Simulation summary

When Ti4MnCo5 (space group P4/mmm) is calculated with DFT-r2SCAN, the mean atomic volume is 13.1 Å³ per atom.

When TlSe-type In0.5Ga0.5Se (space group I4/mcm) is calculated with r2SCAN+D3(BJ)-ATM, the mean atomic volume is 25.3 Å³ per atom.

When Pd6In5Sn3 (space group Cm) is calculated with DFT-PBEsol, the mean atomic volume is 20.6 Å³ per atom.

When CdHg4SSe4 (space group Imm2) is calculated with SevenNet-l3i5 (machine-learned potential), the mean atomic volume is 29.9 Å³ per atom.

We ran SevenNet-l3i5 (machine-learned potential) on ZrSiGe (space group Pm) and found that its mean atomic volume is 17.7 Å³ per atom.

We ran PET-OMAD-S (machine-learned potential) on BaSrMg12Zn8 (space group P-6m2) and found that its mean atomic volume is 21.2 Å³ per atom.

When Mg3Y3Pt2Al (space group P-62m) is calculated with PET-OMAD-S (machine-learned potential), the mean atomic volume is 21.5 Å³ per atom.

We ran rVV10 on HfTaSeS3 (space group Pm) and found that its mean atomic volume is 21.9 Å³ per atom.

We ran DFT-r2SCAN on Sn2Ge5C (space group P1) and found that its mean atomic volume is 22.2 Å³ per atom.

When In2Al2Te5S (space group Cm) is calculated with r2SCAN+D3(BJ), the mean atomic volume is 30.9 Å³ per atom.

When Ba8SbAs3H4 (space group I4mm) is calculated with DFT-PBEsol, the mean atomic volume is 28.3 Å³ per atom.

We ran DFT-HSE06 on Yb2Ni4SnPb (space group P4/mmm) and found that its mean atomic volume is 18.0 Å³ per atom.